Calculated properties

According to r2SCAN+rVV10, a surface Ga atom (bonded to 4 O, and to F of the adsorbate; 1.9 Å below the adsorbate-free surface's top heavy atom) beside reacted CF2 (split into CF (on Ga and O) and F (on Ga and Zn)) on bare, unpassivated amorphous InGaZnO4 (surface coverage 0.86 nm⁻²) (remark: one small patch, and a learned potential made the glass; other products may be lower) has a minimum Ga–O bond length of 1.79 Å, a Ga-O bond length (max) of 2.03 Å and a Ga(surface)-F(adsorbate) bond distance of 2.07 Å.